Computed values

cubic SrTiO3 [Pm-3m] by r2SCAN+U+rVV10 -> net spin moment 0.00 μB per atom
Ni<sub>2</sub>Np<sub>7</sub>O<sub>16</sub> [No. 141] by r2SCAN+U -> net spin moment 0.84 μB per atom
Cr<sub>8</sub>Se<sub>13</sub> [No. 2] by DFT-r2SCAN -> net spin moment 1.05 μB per atom
Hf3Cd2N2 [P63/mmc] by DFT-r2SCAN -> net spin moment 0.00 μB per atom
Ga<sub>5</sub>(As<sub>4</sub>O<sub>13</sub>)(AsO<sub>4</sub>)<sub>3</sub> [No. 143] by DFT-r2SCAN -> net spin moment 0.00 μB per atom
BeSiN<sub>2</sub> [No. 29] by DFT-r2SCAN -> net spin moment 0.00 μB per atom
GeO2 [I4/m] by DFT-r2SCAN -> net spin moment 0.00 μB per atom
Ba2InN [Cmcm] by r2SCAN+rVV10 -> net spin moment 0.00 μB per atom
Na<sub>3</sub>Sc<sub>8</sub>Zr<sub>3</sub>S<sub>16</sub> [No. 160] by DFT-PBEsol -> net spin moment 0.00 μB per atom
Mg<sub>4</sub>Ni<sub>3</sub>Ga<sub>2</sub>O<sub>10</sub> [No. 5] by DFT-HSE06 -> net spin moment 0.00 μB per atom
PdAsO<sub>4</sub> [No. 10] by DFT-r2SCAN -> net spin moment 0.00 μB per atom
W2SeS3 [Pbcm] by r2SCAN+rVV10 -> net spin moment 0.00 μB per atom
Zr5CdP4Te2 [P-3m1] by DFT-r2SCAN -> net spin moment 0.00 μB per atom
Li<sub>5</sub>AlTe<sub>4</sub> [No. 11] by DFT-r2SCAN -> net spin moment 0.00 μB per atom
Lu<sub>3</sub>Zr<sub>3</sub>Ni<sub>2</sub> [No. 38] by DFT-r2SCAN -> net spin moment 0.18 μB per atom
Ta<sub>3</sub>V<sub>4</sub>Sn<sub>3</sub>C<sub>5</sub> [No. 160] by DFT-r2SCAN -> net spin moment 0.00 μB per atom
Sr<sub>2</sub>InPaO<sub>6</sub> [No. 14] by DFT-r2SCAN -> net spin moment 0.00 μB per atom
Al<sub>2</sub>SiO<sub>5</sub> [No. 15] by DFT-HSE06 -> net spin moment 0.00 μB per atom
TlPSeS<sub>2</sub> [No. 71] by r2SCAN+rVV10 -> net spin moment 0.00 μB per atom
YCoAl [No. 62] by DFT-PBEsol -> net spin moment 0.00 μB per atom
RbAlTe2 [C2/c] by r2SCAN+rVV10 -> net spin moment 0.00 μB per atom
TlNbF<sub>8</sub> [No. 2] by r2SCAN+rVV10 -> net spin moment 0.00 μB per atom
WRe [No. 67] by DFT-r2SCAN -> net spin moment 0.00 μB per atom
Ba2Nd2Hg2H [I-4] by r2SCAN+rVV10 (remark: 4f moments left out; the magnetic order is undecided) -> net spin moment 0.14 μB per atom